Compound & Symmetry & Case & Method & Energy of hydrolysis to NH3 [eV per H₂O] \\
\hline
TiVMoN3 & R3, no. 146 & anion: N & r2SCAN & -1.01 \\